Within DFT-PBE, ScTaO4 (scandium tantalate) (space group P-4m2) is found to have a hole eff. mass (directional harmonic avg.) of 1.363 m_e.

Ga5AlN6 (space group Cm) ((100) biaxial strain, ε = +3%) was studied in RPBE, where its hole eff. mass (directional harmonic avg.) equals 0.394 m_e, its strain energy per atom equals 21.80 meV per atom and its mean in-plane stress σ∥ (positive = tensile) equals 9.346 GPa.

ordered Ge0.25Si0.75O2 (space group Pmmm) was studied in SCAN, where its hole eff. mass (directional harmonic avg.) equals 1.264 m_e.

Within DFT (r2SCAN), ZrTi3O8 (space group C222) (+3.6% shear strain between [100] and [010]) (remark: doubtful: the cells may differ in a second way, such as a distortion that only some of them made, so their differences needn't come from the stated change) is found to have a hole eff. mass (directional harmonic avg.) of 2.624 m_e.

ordered Hf0.25Ti0.25Zr0.5O2 (space group I-42m) (under uniaxial strain of +1.5% in the [001] direction, other dimensions fixed) was studied in DFT-PBE, where its hole eff. mass (directional harmonic avg.) equals 1.706 m_e, its strain energy per atom equals 1.912 meV per atom and its uniaxial stress σ (positive in tension) equals 3.952 GPa.

Sc2AlN3 (space group Immm) was studied in optB88-vdW, where its hole eff. mass (directional harmonic avg.) equals 0.405 m_e.

Within DFT-PBEsol, GeO2 (germanium dioxide) (space group C222_1) (biaxially strained by +2% in the (001) plane, cell otherwise fixed) (remark: doubtful) is found to have a hole eff. mass (directional harmonic avg.) of 4.044 m_e.

Within DFT (LDA), orthorhombic silicon disulfide is found to have a hole eff. mass (directional harmonic avg.) of 1.449 m_e.

Within DFT (LDA), Mg6HgTe7 (space group R3m) is found to have a hole eff. mass (directional harmonic avg.) of 0.259 m_e.

Sn2S3Se (space group P3m1) (-0.5% biaxial strain in the (0001) plane) was studied in PBE+D3(BJ), where its hole eff. mass (directional harmonic avg.) equals 0.536 m_e, its strain energy per atom equals 0.581 meV per atom and its mean in-plane stress σ∥ (positive = tensile) equals -0.708 GPa.

Within DFT-PBEsol, TaVO5 (space group P2_1/m) (under uniaxial strain of +1% in the [100] direction, other dimensions fixed) is found to have a hole eff. mass (directional harmonic avg.) of 2.456 m_e, a strain energy per atom of 0.707 meV per atom and a uniaxial stress σ (positive in tension) of 2.129 GPa.

orthorhombic zinc silicon nitride was studied in rSCAN, where its hole eff. mass (directional harmonic avg.) equals 1.211 m_e.

Within mBJ, YGa2N3 (space group C2/c) (remark: doubtful) is found to have a hole eff. mass (directional harmonic avg.) of 1.189 m_e.

Within DFT-PBEsol, GaAlAsSb (space group Pmm2) (on the lattice of GaAlPSb) (remark: doubtful: the gap is so narrow that the bands may be inverted) is found to have a hole eff. mass (directional harmonic avg.) of 0.131 m_e.

Within PBE+rVV10L, SrZrO2Br2 (space group P4mm) is found to have a hole eff. mass (directional harmonic avg.) of 1.518 m_e.

Within DFT-PBE, AlInGa4N6 (space group Cm) (under +0.75% shear between [100] and [010]) is found to have a hole eff. mass (directional harmonic avg.) of 0.491 m_e, a strain energy per atom of 0.204 meV per atom and a τ of 0.715 GPa.

Within DFT (r2SCAN), TiSi2O6 (space group C222) is found to have a hole eff. mass (directional harmonic avg.) of 2.096 m_e.

Within DFT-PBE, InCu7O4 (space group C2/m) is found to have a hole eff. mass (directional harmonic avg.) of 1.495 m_e.

α-gallium oxide was studied in DFT-PBEsol, where its hole eff. mass (directional harmonic avg.) equals 1.351 m_e.

zinc-blende aluminum antimonide (in the unit cell of GaSb) was studied in LDA (VWN), where its hole eff. mass (directional harmonic avg.) equals 0.152 m_e. In experiments on unstrained AlSb (zincblende, F-43m), the hole mass is 0.4 m_e (300 K).

Within DFT-PBE, ordered Mg0.25Cd0.25Zn0.5O (space group P3m1) (ordered P3m1 structure with 30% unlike-atom pairs) is found to have a hole eff. mass (directional harmonic avg.) of 0.693 m_e.

Within DFT (r2SCAN), B-niobium pentoxide (uniaxial strain ∥ [010]: -0.8%) is found to have a hole eff. mass (directional harmonic avg.) of 3.904 m_e.

Se (selenium) (space group P3_121) (uniaxial strain ∥ [0001]: +1.5%) was studied in PBE+D3(BJ) (remark: doubtful: the k-points may have missed a band edge, or a crossing of bands), where its hole eff. mass (directional harmonic avg.) equals 0.230 m_e. As measured, unstrained Se (trigonal, P3121) has a hole mass of 1.4 m_e (density-of-states).

CuHFCl (space group R3m) (-1% biaxial strain in the (0001) plane) was studied in DFT (LDA) (remark: doubtful), where its hole eff. mass (directional harmonic avg.) equals 0.819 m_e.

ordered Ba0.5Sr0.5HfO3 (space group P4/mmm) (uniaxial strain ∥ [110]: +1%) was studied in DFT-PBE (remark: doubtful: the cells may differ in a second way, such as a distortion that only some of them made, so their differences needn't come from the stated change), where its hole eff. mass (directional harmonic avg.) equals 1.274 m_e, its strain energy per atom equals -0.655 meV per atom and its uniaxial stress σ (positive in tension) equals 2.733 GPa.

Within DFT-PBE, Sr2HfTiO6 (space group P4/mmm) (at 12 GPa) (remark: doubtful) is found to have a hole eff. mass (directional harmonic avg.) of 1.165 m_e.

h-boron nitride ((0001) biaxial strain, ε = +1%) was studied in DFT (LDA) (remark: doubtful), where its hole eff. mass (directional harmonic avg.) equals 0.912 m_e.

Within DFT (r2SCAN), spinel Y2CdS4 ((001) biaxial strain, ε = +0.5%) is found to have a hole eff. mass (directional harmonic avg.) of 0.657 m_e, a strain energy per atom of 0.302 meV per atom and a mean in-plane stress σ∥ (positive = tensile) of 0.382 GPa.

Within DFT-PBEsol, In5P4As (space group R3m) (+4.5% shear strain between [0001] and [1-100]) (remark: doubtful: the gap is so narrow that the bands may be inverted) is found to have a hole eff. mass (directional harmonic avg.) of 0.066 m_e.

Within DFT (r2SCAN), Pb2HfSnO6 (space group P4/mmm) (at 15 GPa) is found to have a hole eff. mass (directional harmonic avg.) of 0.491 m_e.

SrSe (strontium selenide) (space group Fm-3m) was studied in DFT (LDA), where its hole eff. mass (directional harmonic avg.) equals 0.379 m_e.

Within DFT (r2SCAN), ScInBi2O6 (space group R3) (under +2.25% shear between [0001] and [11-20]) is found to have a hole eff. mass (directional harmonic avg.) of 3.196 m_e, a strain energy per atom of 0.856 meV per atom and a τ of 0.878 GPa.